Crystal & Symmetry & Case & Functional & Remark & Calculated band gap [eV] \\
\hline
Co2HfSi2 & I4/mmm, tetragonal & +2% uniaxial strain along [110] & HSE06 & - & 0.00 \\
Zr2Ti2IrCu & P4/mmm, tetragonal & - & PBEsol & - & 0.00 \\
Ba3P2O8 & R-3m & - & HSE06 & - & 7.05 \\
SrTlO6I & P312, trigonal & - & HSE06 & - & 3.35 \\
Ru7Ni3 & C2/m & - & r2SCAN & - & 0.00 \\
KMg4PAs2 & P4/mmm, tetragonal & - & PBEsol & - & 1.04 \\
TaRuCu3Pt & Cm & Cm order with 33% unlike pairs & HISS & - & 0.00 \\
C3H5N3O4 & Cc & - & r2SCAN+D3(BJ) & - & 4.07 \\
HfTiAu8Zn6 & Cmmm & +2.4% uniaxial strain along [100], other dimensions held & PBEsol & - & 0.00 \\
C14H14N4Se6 & P-1, triclinic & - & r2SCAN+D3(BJ) & - & 0.00 \\
Ni8SbP2 & C2/m, monoclinic & - & HSE06 & - & 0.00 \\
Mn2SnAl & P4/mmm, tetragonal & - & LDA & - & 0.00 \\
AlBPSb & Pm, monoclinic & -2% biaxial strain in the (001) plane & HSE06 & - & 0.00 \\
MgLaNi2Al2 & P-3m1, trigonal & - & LAK & - & 0.00 \\
Cd5MgSe4Te2 & P3m1 & - & LDA & doubtful: the gap is so narrow that the bands may be crossed or inverted & 0.07 \\
La3Al15Zr5O37 & Cc, monoclinic & - & HSE06 & doubtful: the cells may differ in a second way, such as a distortion that only some of them made, so their differences needn't come from the stated change & 5.46 \\